DFT results

Within rigid-ion Morse (force field), cubic ZnNi3O4 (No. 221) (remark: not the ground state) is found to have a polycrystalline shear wave velocity of 4.100 km/s and an elastic-constant Debye temperature T_D of 647.7 K.
Within DFT (PBE), cubic Y4NiPt3Sb4 (No. 215) is found to have a polycrystalline shear wave velocity of 2.369 km/s and an elastic-constant Debye temperature T_D of 274.3 K.
Within PET-OMat-S (machine-learned potential), trigonal Ta3VNb2N6 (No. 157) is found to have a polycrystalline shear wave velocity of 3.978 km/s and an elastic-constant Debye temperature T_D of 586.2 K.
monoclinic Zr2O2TeS (No. 4) was studied in MACE-MPA-0 (machine-learned potential), where its polycrystalline shear wave velocity equals 2.297 km/s and its elastic-constant Debye temperature T_D equals 300.7 K.